DFT (PBEsol) predicts that Ti₂SnC MAX phase has a density of electronic states g(E) within roughly 0.2 eV on either side of the Fermi level of 0.440 states/eV per atom.
revPBE gives gamma-TiAl in P4/mmm (+1.5% (001) biaxial strain) a density of electronic states g(E) within roughly 0.2 eV on either side of the Fermi level of 0.931 states/eV per atom, a mean magnitude of the group velocity on the Fermi surface of 3.632 10⁵ m/s, a strain-induced change in total energy of 4.140 meV per atom and an average in-plane stress (tensile positive) of 2.480 GPa.
DFT (r2SCAN) predicts that hcp Cd in P6₃/mmc (+1.5% shear, axes [0001] and [11-20]) has a density of electronic states g(E) within roughly 0.2 eV on either side of the Fermi level of 0.224 states/eV per atom, a mean magnitude of the group velocity on the Fermi surface of 13.90 10⁵ m/s, an isotropically averaged Drude plasma energy of 7.887 eV, a ρ × λ (directional average) of 12.55 10⁻¹⁶ Ω m², a strain-induced change in total energy of 0.157 meV per atom and a τ_shear of 0.196 GPa.
DFT (r2SCAN) gives cubic Hf₃BPb in Pm-3m a density of electronic states g(E) within roughly 0.2 eV on either side of the Fermi level of 0.512 states/eV per atom.
DFT (r2SCAN) predicts that orthorhombic NbPd₂ in Immm has a density of electronic states g(E) within roughly 0.2 eV on either side of the Fermi level of 0.570 states/eV per atom and a mean magnitude of the group velocity on the Fermi surface of 5.977 10⁵ m/s.
DFT (PBE) gives tetragonal ZrVB₂ in P4/mmm (at the lattice parameters of ZrVC₂) a density of electronic states g(E) within roughly 0.2 eV on either side of the Fermi level of 0.348 states/eV per atom and a mean magnitude of the group velocity on the Fermi surface of 6.586 10⁵ m/s.
LDA (VWN)+SOC gives orthorhombic Al₂Cu in Immm a density of electronic states g(E) within roughly 0.2 eV on either side of the Fermi level of 0.340 states/eV per atom and a mean magnitude of the group velocity on the Fermi surface of 10.87 10⁵ m/s.
DFT (PBEsol) gives tetragonal HfZrW₂N₄ in I-4m2 a density of electronic states g(E) within roughly 0.2 eV on either side of the Fermi level of 0.503 states/eV per atom.